Simulation summary

Ag10In6P7 (#115) by r2SCAN meta-GGA => V/N 22 A^3/atom
CsTi6Ge2Si4Te6 (#69) by r2SCAN meta-GGA => electrical resistivity of a square nanowire 8 nm wide at 300 K (r2SCAN) 25.8 micro-ohm cm